When Sn_Si (site 2 of 4) in RuSi4P4 in P1, #1 (1 in every 16 substituted) is calculated with HSE (remark: doubtful: it includes the strain energy of another functional's geometry), the energy of substitution is 0.96 eV.
We ran r2SCAN-L on Sb_Al in 211 MAX phase Ti2AlC (1 in every 8 substituted) (remark: doubtful: it includes the strain energy of another functional's geometry) and found that its energy of substitution is -0.37 eV.
We ran GGA-PBEsol on Mg_Au in AuCu2SbS4 in I-42m, #121 (1 in every 4 substituted) and found that its energy of substitution is -2.57 eV.
When Zr_Sn in stannite-type copper zinc tin selenide (1 in every 5 substituted) is calculated with r²SCAN, the energy of substitution is -2.39 eV.
When I_Te in MgZn3Se3Te in P3m1, #156 (1 in every 4 substituted) is calculated with r²SCAN, the energy of substitution is 1.36 eV.
When Ga_Al (11-fold site) in CrPt2Al4 in C2/m, #12 (1 in every 24 substituted) is calculated with MS-B86bl (remark: doubtful: it includes the strain energy of another functional's geometry), the energy of substitution is 0.49 eV.
We ran GGA-PBEsol on Y substituting for Mg in MgB4 in Pnma (1 in 8) and found that its energy of substitution is -0.88 eV.
When H substituting for O (site 1 of 5) in NaBaScSi2O7 in P21/m (1 in 14) is calculated with GGA-PBEsol, the energy of substitution is 6.79 eV.
When Ti substituting for Mn in MnGaGe in P4/nmm (1 in 8) is calculated with PET-OMat-S (machine-learned potential), the energy of substitution is -0.50 eV.
We ran LAK on Pb_Ag in AgHg2AlTe4 in I-42m, #121 (1 in every 4 substituted) (remark: doubtful: it includes the strain energy of another functional's geometry) and found that its energy of substitution is 0.37 eV.
When Cd_Zr in WC-type zirconium monotelluride (1 in every 18 substituted) is calculated with r2SCAN+SOC (remark: doubtful: it includes the strain energy of another functional's geometry), the energy of substitution is 2.81 eV.
We ran r²SCAN on Ag substituting for Mg (site 1 of 2) in Mg3MoN4 in Pmn21 (1 in 12) and found that its energy of substitution is 4.93 eV.